Within r2SCAN+rVV10//rev-vdW-DF2, the reaction RhCp(CO)2* + O* → Rh(CO)2* + cyclo[CH(O)CHCHCHCH]* on Rh(111) precovered with 10.2 O per nm² (1.57 nm² cell) (remark: the same calculation in rev-vdW-DF2 missed its lab check on clean surfaces' barriers; the barrier may be far too high, as the path may not begin at the reactant's lowest pose; the layer rearranges into a higher form than its reference, and a lower one may exist; the barrier may be too low, as DFT didn't follow the whole path; only an estimate, as no saddle converged; the slab's lower magnetic state isn't used; the clean surface's cell may differ in width; the clean surface's value is doubtful) is found to have a coverage-induced shift of the transition-state energy from its clean-surface value, both relative to the gas phase of 3.02 eV.
Within optB88-vdW//rev-vdW-DF2, the reaction Ni(acac)2* → Ni(CH3C(O)CC(CH3)O)(acac)* + H* on Al/Ni-terminated NiAl(110) precovered with 1.8 acac per nm² (1.64 nm² cell, acac: acetylacetonate) (remark: the same calculation in rev-vdW-DF2 missed its lab check on clean surfaces' barriers; it binds differently on the clean surface) is found to have a coverage-induced shift of the transition-state energy from its clean-surface value, both relative to the gas phase of -0.70 eV.
Within rev-vdW-DF2, the reaction MoCp(CO)2(NO)* → Mo(CO)2(NO)* + (Cp)* on Mo(110) precovered with 11.4 H per nm² (1.75 nm² cell) (remark: this method missed its lab check on clean surfaces' barriers; DFT didn't follow the whole path; the clean surface's value is doubtful) is found to have a coverage-induced shift of the transition-state energy from its clean-surface value, both relative to the gas phase of 2.38 eV.
Within rev-vdW-DF2, the reaction CNC(CH2)NC* → CH2CNC* + CN* on Ru(0001) precovered with 7.9 CH per nm² (1.02 nm² cell) (remark: this method missed its lab check on clean surfaces' barriers; the layer has a lower arrangement that the search missed; counts from the reactant's rearranged layer) is found to have a coverage-induced shift of the transition-state energy from its clean-surface value, both relative to the gas phase of 0.67 eV.
H transfer to the surface (SiHCl$_3$* → SiCl$_3$* + H*) on the Si-terminated (112) slab of tetragonal MoSi$_2$ with a preadsorbed O layer of 12.1 atoms nm⁻² (1.24 nm² cell) was studied in RPBE//rev-vdW-DF2 (remark: the layer has a lower arrangement that the search missed; the surface itself rearranges; may include a further rebuilding of the surface; only an estimate, as no saddle converged; it binds differently on the clean surface), where its coverage-induced shift of the transition-state energy from its clean-surface value, both relative to the gas phase equals 0.71 eV.
Within rev-vdW-DF2, the reaction of adsorbed H$_2$O with adsorbed F to give adsorbed HF and adsorbed OH on Ir(111) pre-covered with 13.6 F atoms per nm² (1.03 nm² cell) (remark: this method missed its lab check on clean surfaces' barriers; the clean surface's value is doubtful; the barrier may be too low, as DFT didn't follow the whole path) is found to have a coverage-induced shift of the transition-state energy from its clean-surface value, both relative to the gas phase of -1.06 eV.
Within RPBE//rev-vdW-DF2, the reaction Si3H8* → SiH3SiH2* + SiH3* on Si-terminated C54-TiSi2(111) precovered with 8.8 Si per nm² (1.36 nm² cell) (remark: it binds differently on the clean surface) is found to have a coverage-induced shift of the transition-state energy from its clean-surface value, both relative to the gas phase of 0.66 eV.